{"formula": "MgO with a hydroxylated (111) face carrying bridging OH at an areal density of 13.1 nm⁻²", "case": "surface O atom (bonded to H and 3 Mg, and to Zr of the adsorbate; donating an H bond to Cl; 0.2 Å above the adsorbate-free surface's top heavy atom; one of 3 alike) beside intact adsorbed ZrCl4, coverage = 1.09/nm2", "xc": "HSE06 ΔSCF on r²SCAN+rVV10 geometries", "remark": "its lab check passed, but had no case like this", "EB(O 1s) (adsorbate-free surface E_vac = 0, calibrated to one experimental line) [eV]": 534.24, "O 1s BE shift from the substrate signal [eV]": 2.15}
{"formula": "clean m-ZrO2(-111)", "case": "surface O atom (bonded to 2 Zr, and to W of the adsorbate; 0.2 Å above the adsorbate-free surface's top heavy atom) beside reacted WCl6 (split into Cl5W (on O and Zr) and Cl (on Zr)), coverage = 0.75/nm2", "xc": "r²SCAN ΔSCF on r²SCAN+rVV10 geometries", "remark": "its lab check passed, but had no case like this; other products may be lower; less sure, as electrons probably drifted into a level that the hole pulls down", "EB(O 1s) (adsorbate-free surface E_vac = 0, calibrated to one experimental line) [eV]": 536.92, "O 1s BE shift from the substrate signal [eV]": 1.77, "screening component of the substrate-referenced oxygen 1s binding-energy shift [eV]": -0.26}
{"formula": "Pt(111) (clean surface)", "case": "O atom (bonded to 3 Pt of the surface) of the adsorbed product of the step OMe* → O* + CH3* (earlier: OMe is adsorbed alone), coverage = 0.94/nm2", "xc": "RPBE ΔSCF on r²SCAN+rVV10 geometries", "remark": "the program warned about the relaxation's electronic state; the product may have lower forms", "O 1s core-level binding energy relative to EF (calibrated against one experimental peak) [eV]": 530.00}
{"formula": "HfO2(-111) (monoclinic, hydroxylated, 2.3 terminal OH nm⁻² + 2.3 bridging OH nm⁻²)", "case": "surface O atom (bonded to 3 Hf, and to Hf of the adsorbate; 1.1 Å below the adsorbate-free surface's top heavy atom) beside the adsorbed product of the step O-Hf(C5H5)(NMe2)2* + O → O-Hf(C5H5)(NMe2)(NMeCH2)* + OH (earlier: HfCp(NMe2)3 binds at O-H and loses NMe2 as HNMe2), coverage = 0.76/nm2", "xc": "HSE06 ΔSCF on r²SCAN+rVV10 geometries", "remark": "its lab check passed, but had no case like this; the product may have lower forms", "EB(O 1s) (adsorbate-free surface E_vac = 0, calibrated to one experimental line) [eV]": 535.10, "O 1s BE shift from the substrate signal [eV]": -0.10}
{"formula": "hydroxylated hexagonal La2O3(0001) (10.0 OH/nm²)", "case": "O atom (in C2H6AlO; bonded to H and Al, and to La of the surface; accepting 2 H bonds from O) of the adsorbed product of the step O-AlEt2* + H2O → O-AlEt(OH)* + C2H6 (earlier: AlEt3 monomer binds at O-H and loses Et as C2H6), coverage = 0.83/nm2", "xc": "r²SCAN ΔSCF on r²SCAN+rVV10 geometries", "remark": "its lab check passed, but had no case like this; one of several forms of this termination; the surface is metastable, as it has a lower form; the product may have lower forms; a little less sure, as it converged slowly", "EB(O 1s) (adsorbate-free surface E_vac = 0, calibrated to one experimental line) [eV]": 535.93}
{"formula": "OH-terminated α-cristobalite SiO2(101) bearing 4.9 single Si–OH groups per square nanometer", "case": "O atom (in C4H10O2Sb; bonded to C and Sb) of the adsorbed product of the step O-H* + Sb(OEt)3 → O-Sb(OEt)2* + EtOH, coverage = 0.61/nm2", "xc": "PBEsol ΔSCF on r²SCAN+rVV10 geometries", "remark": "its lab check passed, but had no case like this; the product may have lower forms; less sure, as electrons probably drifted into a level that the hole pulls down", "EB(O 1s) (adsorbate-free surface E_vac = 0, calibrated to one experimental line) [eV]": 536.98, "O 1s BE shift from the substrate signal [eV]": -0.96}
{"formula": "fluorinated ZnO(10-10) (wurtzite) with F at 11.9 per nm²", "case": "surface O atom (bonded to 4 Zn; 1.6 Å below the adsorbate-free surface's top heavy atom) beside intact adsorbed aniline, coverage = 0.75/nm2", "xc": "HSE06 ΔSCF on r²SCAN+rVV10 geometries", "remark": "its lab check passed, but had no case like this; the surface is metastable, as it has a lower form; a bond of the surface opens", "EB(O 1s) (adsorbate-free surface E_vac = 0, calibrated to one experimental line) [eV]": 537.34, "O 1s BE shift from the substrate signal [eV]": 0.10}
{"formula": "Cu(111) (clean surface)", "case": "O atom (bonded to C and Sn) of intact adsorbed Sn(OMe)4, coverage = 1.14/nm2", "xc": "PBEsol ΔSCF on r²SCAN+rVV10 geometries", "remark": "its lab check passed, but had no case like this; partly dissociated, with a bond stretched by over 18%; a charge-transfer final state, so the main line may lie higher", "O 1s core-level binding energy relative to EF (calibrated against one experimental peak) [eV]": 530.85}
{"formula": "hydroxylated anatase TiO2(001) surface (4.7 terminal OH/nm²)", "case": "surface O atom (bonded to Ti, and to Ti of the adsorbate; level with the adsorbate-free surface's top heavy atom; one of 2 alike) beside the adsorbed product of the step (O)2TiCl2* + H2O → (O)2TiCl(OH)* + HCl (earlier: TiCl4 binds at O-H and loses Cl as HCl, then the grafted group loses Cl as HCl to another O-H), coverage = 0.78/nm2", "xc": "HSE06 ΔSCF on r²SCAN+rVV10 geometries", "remark": "its lab check passed, but had no case like this; the real surface's full reconstruction is left out; the product may have lower forms", "EB(O 1s) (adsorbate-free surface E_vac = 0, calibrated to one experimental line) [eV]": 536.00, "O 1s BE shift from the substrate signal [eV]": 0.25}
{"formula": "bare Rh(111)", "case": "O atom (bonded to H and C, and to Rh of the surface) of intact adsorbed tBuOH, coverage 1.01 per nm²", "xc": "RPBE ΔSCF on r²SCAN+rVV10 geometries", "remark": "its lab check passed, but had no case like this", "O 1s core-level binding energy relative to EF (calibrated against one experimental peak) [eV]": 532.57}
{"formula": "GaAs(110) (clean surface)", "case": "O atom (bonded to C) of intact adsorbed CO, coverage = 0.74/nm2", "xc": "r²SCAN ΔSCF on r²SCAN+rVV10 geometries", "remark": "its lab check passed, but had no case like this; less sure, as electrons probably drifted into a level that the hole pulls down", "EB(O 1s) (adsorbate-free surface E_vac = 0, calibrated to one experimental line) [eV]": 539.28}
{"formula": "Cu2O(111) (clean surface)", "case": "surface O atom (bonded to 2 Cu, and to Si of the adsorbate; level with the adsorbate-free surface's top heavy atom) beside reacted SiH2(NEt2)2 (split into C8H21N2Si (on Cu and O) and H (on Cu)), coverage = 0.81/nm2", "xc": "PBEsol ΔSCF on r²SCAN+rVV10 geometries", "remark": "its lab check passed, but had no case like this; another termination may be more stable; the surface is metastable, as it has a lower form; includes a rearrangement of the slab; other products may be lower", "EB(O 1s) (adsorbate-free surface E_vac = 0, calibrated to one experimental line) [eV]": 536.43, "O 1s BE shift from the substrate signal [eV]": 0.43}
{"formula": "O-terminated TiN(111) (1 ML of O on the sites of the next N layer, with H on one third of the O atoms)", "case": "surface O atom (bonded to 3 Ti, and to Zn of the adsorbate; 0.1 Å below the adsorbate-free surface's top heavy atom; one of 3 alike) beside the adsorbed product of the step O-H* + ZnEt2 → O-ZnEt* + C2H6, coverage = 1.08/nm2", "xc": "r²SCAN ΔSCF on r²SCAN+rVV10 geometries", "remark": "its lab check passed, but had no case like this; an idealized termination; the product may have lower forms", "O 1s core-level binding energy relative to EF (calibrated against one experimental peak) [eV]": 530.36}
{"formula": "Pd(111) (clean surface)", "case": "O atom (in C5MoO5; bonded to C; O-C 1.14 Å) of reacted Mo(CO)6 (split into C5MoO5 (on Pd) and CO (on Pd)), coverage = 0.95/nm2", "xc": "RPBE ΔSCF on r²SCAN+rVV10 geometries", "remark": "its lab check passed, but had no case like this; other products may be lower; a charge-transfer final state, so the main line may lie higher", "O 1s core-level binding energy relative to EF (calibrated against one experimental peak) [eV]": 532.14}
{"formula": "(1-102) face of alpha-phase Al2O3, hydroxylated to 4.1 terminally bound and 4.1 bridge-bonded OH per nm²", "case": "O atom (bonded to H and C, and to Al of the surface; accepting an H bond from O, donating an H bond to O) of intact adsorbed MeOH, coverage = 0.82/nm2", "xc": "PBEsol ΔSCF on r²SCAN+rVV10 geometries", "EB(O 1s) (adsorbate-free surface E_vac = 0, calibrated to one experimental line) [eV]": 538.51, "O 1s BE shift from the substrate signal [eV]": 2.65}
{"formula": "AlN(10-10) (clean surface)", "case": "O atom (bonded to C, and to Al of the surface; O-C 1.21 Å, O-surface Al 1.87 Å; one of 2 alike) of intact adsorbed Mo(CO)6, coverage = 1.08/nm2", "xc": "PBEsol ΔSCF on r²SCAN+rVV10 geometries", "remark": "its lab check passed, but had no case like this; a bond of the surface opens", "EB(O 1s) (adsorbate-free surface E_vac = 0, calibrated to one experimental line) [eV]": 538.06}
{"formula": "germanium (100) surface (2×1) whose dimers each carry one hydrogen atom and one OH group, with all the groups on the same side of the row", "case": "O atom (in HO4Ru; bonded to H and Ru; accepting an H bond from O) of reacted RuO4 (turned into HO4Ru (with H from the slab, on Ge)), coverage = 0.78/nm2", "xc": "PBEsol ΔSCF on r²SCAN+rVV10 geometries", "remark": "its lab check passed, but had no case like this; other products may be lower", "EB(O 1s) (adsorbate-free surface E_vac = 0, calibrated to one experimental line) [eV]": 535.99}
{"formula": "bare Si0.5Ge0.5(100), with buckled dimers (p(2×2))", "case": "O atom (bonded to O, and to Ge of the surface) of intact adsorbed O3, coverage 0.82 per nm²", "xc": "r²SCAN ΔSCF on r²SCAN+rVV10 geometries", "remark": "one random arrangement of the alloy; at best metastable, as a reacted form is lower; less sure, as electrons probably drifted into a level that the hole pulls down", "EB(O 1s) (adsorbate-free surface E_vac = 0, calibrated to one experimental line) [eV]": 536.71}
{"formula": "am-Ta2O5 with a surface OH concentration of 4.7 per nm²", "case": "O atom (in C4H10AlO; bonded to C and Al; accepting an H bond from O) of the adsorbed product of the step O-H* + AlMe2(OiPr) → O-AlMe(OiPr)* + CH4, coverage = 0.79/nm2", "xc": "PBEsol ΔSCF on r²SCAN+rVV10 geometries", "remark": "its lab check passed, but had no case like this; one small patch, and a learned potential made the glass; the surface is metastable, as it has a lower form; the product may have lower forms", "EB(O 1s) (adsorbate-free surface E_vac = 0, calibrated to one experimental line) [eV]": 535.79, "O 1s BE shift from the substrate signal [eV]": 0.45}
{"formula": "am-InGaZnO4 with a surface OH concentration of 6.9 per nm²", "case": "surface O atom (bonded to H and 2 Zn, and to Pt of the adsorbate; donating an H bond to O; 0.1 Å below the adsorbate-free surface's top heavy atom) beside intact adsorbed Pt(MeCp)Me3, coverage = 0.86/nm2", "xc": "HSE06 ΔSCF on r²SCAN+rVV10 geometries", "remark": "its lab check passed, but had no case like this; one small patch, and a learned potential made the glass; the surface is metastable, as it has a lower form; partly dissociated, with a bond stretched by over 18%; a bond of the surface opens", "EB(O 1s) (adsorbate-free surface E_vac = 0, calibrated to one experimental line) [eV]": 536.28, "O 1s BE shift from the substrate signal [eV]": 1.75}
{"formula": "OH/NH-terminated β-Si3N4(0001) with 6.0 OH nm⁻² and 6.0 NH nm⁻²", "case": "surface O atom (bonded to Si, and to Zr of the adsorbate; accepting 2 H bonds from N; level with the adsorbate-free surface's top heavy atom) beside reacted Zr(NMe2)4 (turned into C8H25N4Zr (with H from the slab, on O)), coverage = 0.67/nm2", "xc": "PBEsol ΔSCF on r²SCAN+rVV10 geometries", "remark": "its lab check passed, but had no case like this; the surface is metastable, as it has a lower form; other products may be lower", "EB(O 1s) (adsorbate-free surface E_vac = 0, calibrated to one experimental line) [eV]": 535.96}
{"formula": "amorphous HfO2 between Ti3AlC(001) electrodes", "case": "O atom (bonded to 4 Hf at 2.09 to 2.49 Å; 3.9 Å from the defect's centre; 4.2 Å into the amorphous HfO2 from the electrode's outer plane) at interstitial O (1.2 Å outside the electrode's outer plane) in a stack", "xc": "PBEsol ΔSCF on r²SCAN geometries", "remark": "atoms' shifts narrowly missed their lab check; one small model of the interface; includes a wider rearrangement of the stack; the stack's own moments are left out; the oxide's binding energies are probably too high", "O 1s BE (vs. EF, calibrated to one measured line) [eV]": 531.59}
{"formula": "hydroxyl-covered β-Ga2O3(010) slab with 5.8 terminal and 5.8 bridging OH per nm² of surface", "case": "surface O atom (bonded to H and Ga, and to Zr of the adsorbate; 0.3 Å below the adsorbate-free surface's top heavy atom) beside the adsorbed product of the step O-H* + Zr(NMe2)4 → O-Zr(NMe2)3* + HNMe2, coverage = 0.73/nm2", "xc": "PBEsol ΔSCF on r²SCAN+rVV10 geometries", "remark": "its lab check passed, but had no case like this; the product may have lower forms", "EB(O 1s) (adsorbate-free surface E_vac = 0, calibrated to one experimental line) [eV]": 537.00, "O 1s BE shift from the substrate signal [eV]": 1.23}
{"formula": "pristine NiSi(010) in the Pnma setting with b as the smallest lattice parameter", "case": "O atom (bonded to C, and to Si of the surface) of intact adsorbed HCHO, coverage = 0.89/nm2", "xc": "RPBE ΔSCF on r²SCAN+rVV10 geometries", "remark": "its lab check passed, but had no case like this; the thin slab distorts; the surface is metastable, as it has a lower form", "O 1s core-level binding energy relative to EF (calibrated against one experimental peak) [eV]": 531.07}
{"formula": "Ir(111) slab with a p(2×2) array of O adatoms in threefold fcc positions (¼ monolayer)", "case": "surface O atom (bonded to 3 Ir, and to Al of the adsorbate; 0.1 Å above the adsorbate-free surface's top heavy atom) beside intact adsorbed Al(NMe2)3, coverage = 0.98/nm2", "xc": "r²SCAN ΔSCF on r²SCAN+rVV10 geometries", "remark": "its lab check passed, but had no case like this", "O 1s core-level binding energy relative to EF (calibrated against one experimental peak) [eV]": 530.69}
{"formula": "Mo(110) (clean surface)", "case": "O atom (bonded to C; one of 2 alike) of intact adsorbed dicobalt hexacarbonyl tert-butylacetylene, coverage = 0.65/nm2", "xc": "r²SCAN ΔSCF on r²SCAN+rVV10 geometries", "remark": "its lab check passed, but had no case like this; partly dissociated, with a bond stretched by over 18%; a charge-transfer final state, so the main line may lie higher", "O 1s core-level binding energy relative to EF (calibrated against one experimental peak) [eV]": 532.63}
{"formula": "bare C54-phase TiSi2(001)", "case": "O atom (in CH3O; bonded to C, and to Ti of the surface) of reacted SiMe3(OMe) (split into C3H9Si (on Si and Ti) and CH3O (on Ti)), coverage = 0.64/nm2", "xc": "r²SCAN ΔSCF on r²SCAN+rVV10 geometries", "remark": "its lab check passed, but had no case like this; the thin slab distorts; the surface is metastable, as it has a lower form; other products may be lower", "O 1s core-level binding energy relative to EF (calibrated against one experimental peak) [eV]": 531.07}
{"formula": "TiN(001)/a-SiO2/TiN(001) (+1.7 O/nm²)", "case": "O atom (bonded to 2 Si at 1.57 to 1.59 Å with an angle of 154°; 2.5 Å from the defect's centre; 3.4 Å into the amorphous SiO2 from the electrode's outer plane) at interstitial O (1.8 Å into the amorphous SiO2 from the electrode's outer plane) in a stack", "xc": "PBEsol ΔSCF on r²SCAN geometries", "remark": "atoms' shifts narrowly missed their lab check; one small model of the interface; the oxide's binding energies are probably too high", "O 1s BE (vs. EF, calibrated to one measured line) [eV]": 532.32}
{"formula": "hydroxylated rutile SnO2(110) with terminal OH groups at 4.7 per nm² and bridging OH groups at 4.7 per nm²", "case": "surface O atom (bonded to Sn, and to W of the adsorbate; 0.1 Å above the adsorbate-free surface's top heavy atom) beside the adsorbed product of the step O-H* + WF6 → O-WF5* + HF, coverage = 0.78/nm2", "xc": "r²SCAN ΔSCF on r²SCAN+rVV10 geometries", "remark": "its lab check passed, but had no case like this; the product may have lower forms", "EB(O 1s) (adsorbate-free surface E_vac = 0, calibrated to one experimental line) [eV]": 536.92, "O 1s BE shift from the substrate signal [eV]": 0.92, "O 1s XPS shift due to initial-state effects, measured from the substrate's own peak [eV]": 0.63, "screening component of the substrate-referenced oxygen 1s binding-energy shift [eV]": 0.29}
{"formula": "sandwich of non-crystalline HfO2 between tungsten (110) slabs enriched in oxygen by 6.2 atoms per nm²", "case": "O atom (bonded to 2 W at 2.14 to 2.15 Å and 2 Hf at 2.26 to 2.40 Å; 3.1 Å from the defect's centre; 1.5 Å into the amorphous HfO2 from the electrode's outer plane) at N on O's site (1.3 Å outside the electrode's outer plane) in a stack", "xc": "LAK ΔSCF on r²SCAN geometries", "remark": "atoms' shifts narrowly missed their lab check; one small model of the interface; the stack has a lower, rebuilt form; the oxide's binding energies are probably too high", "O 1s BE (vs. EF, calibrated to one measured line) [eV]": 530.82}
{"formula": "orthorhombic Hf0.5Zr0.5O2 between W(001) electrodes with 6.0 more O per nm²", "case": "O atom (bonded to 2 Zr at 2.06 to 2.49 Å and 2 Hf at 2.16 to 2.23 Å; 2.3 Å from the defect's centre; 4.3 Å into the orthorhombic Hf0.5Zr0.5O2 from the electrode's outer plane that the polarization points towards) at an O vacancy (2.1 Å into the orthorhombic Hf0.5Zr0.5O2 from the electrode's outer plane that the polarization points towards) in a stack", "xc": "r²SCAN ΔSCF", "remark": "atoms' shifts narrowly missed their lab check; one small model of the interface; the stack has a lower, rebuilt form; the oxide's binding energies are probably too high", "O 1s BE (vs. EF, calibrated to one measured line) [eV]": 531.27}